* Be atom occupying an Ta site in amorphous Ta50C25N25, mean of the per-site values: DFT-r2SCAN (remark: not checked against measurements; a learned potential made the glass; only 1 site gave a value; sites were chosen for an easy hop of the host's atom) binding energy to a neighbouring Ta vacancy (positive if they attract) 0.27 eV, activation energy of the vacancy hop relative to Ta's own (barrier difference less binding) -1.31 eV
* V on Ta's site in amorphous Cu50Ta50, mean over sites: PBEsol on r²SCAN geometries (remark: not checked against measurements; a learned potential made the glass; only 2 sites gave a value; sites were chosen for an easy hop of the host's atom) binding energy to a neighbouring Ta vacancy (positive if they attract) -0.38 eV, barrier to hop into a neighbouring Ta vacancy 0.42 eV
* Pt on Ta's site in amorphous Ta50N32O18, mean over sites: RPBE on r²SCAN geometries (remark: not checked against measurements; a learned potential made the glass; only 2 sites gave a value; sites were chosen for an easy hop of the host's atom) binding energy to a neighbouring Ta vacancy (positive if they attract) -0.04 eV, activation energy of the vacancy hop relative to Ta's own (barrier difference less binding) 0.66 eV
* In atom occupying an Ta site in amorphous Ta39Al14N47, mean of the per-site values: PBEsol on r²SCAN geometries (remark: not checked against measurements; a learned potential made the glass; some hops don't start from their lowest state; sites were chosen for an easy hop of the host's atom) binding energy to a neighbouring Ta vacancy (positive if they attract) 0.00 eV, barrier to hop into a neighbouring Ta vacancy 0.32 eV, activation energy of the vacancy hop relative to Ta's own (barrier difference less binding) -1.48 eV
* La atom occupying an Ta site in amorphous TaC, mean of the per-site values: RPBE on r²SCAN geometries (remark: not checked against measurements; a learned potential made the glass; sites were chosen for an easy hop of the host's atom) binding energy to a neighbouring Ta vacancy (positive if they attract) 1.82 eV
* Be atom occupying an Ta site in amorphous Ta4N, mean of the per-site values: RPBE on r²SCAN geometries (remark: not checked against measurements; a learned potential made the glass; some hops differ from the host atom's; sites were chosen for an easy hop of the host's atom) binding energy to a neighbouring Ta vacancy (positive if they attract) -0.17 eV, activation energy of the vacancy hop relative to Ta's own (barrier difference less binding) 0.10 eV
* Ge atom occupying an Ta site in amorphous TaB2, mean of the per-site values: DFT-r2SCAN (remark: not checked against measurements; a learned potential made the glass; only 2 sites gave a value; sites were chosen for an easy hop of the host's atom) binding energy to a neighbouring Ta vacancy (positive if they attract) 0.38 eV
* Ga atom occupying an Ta site in amorphous Ir45Ta55, mean of the per-site values: RPBE on r²SCAN geometries (remark: not checked against measurements; a learned potential made the glass; only 2 sites gave a value; sites were chosen for an easy hop of the host's atom) binding energy to a neighbouring Ta vacancy (positive if they attract) -0.21 eV
* Cu atom occupying an Ta site in amorphous Ta4N, mean of the per-site values: RPBE on r²SCAN geometries (remark: not checked against measurements; a learned potential made the glass; sites were chosen for an easy hop of the host's atom) binding energy to a neighbouring Ta vacancy (positive if they attract) 0.01 eV, activation energy of the vacancy hop relative to Ta's own (barrier difference less binding) -0.23 eV
* In atom occupying an Ta site in amorphous Ni50Ta50, mean of the per-site values: PBEsol on r²SCAN geometries (remark: not checked against measurements; a learned potential made the glass; only 2 sites gave a value; sites were chosen for an easy hop of the host's atom) binding energy to a neighbouring Ta vacancy (positive if they attract) 0.57 eV, barrier to hop into a neighbouring Ta vacancy 0.10 eV
* Zr atom occupying an Ta site in amorphous Ta4N, mean of the per-site values: DFT-r2SCAN (remark: not checked against measurements; a learned potential made the glass; only 2 sites gave a value; sites were chosen for an easy hop of the host's atom) binding energy to a neighbouring Ta vacancy (positive if they attract) 0.51 eV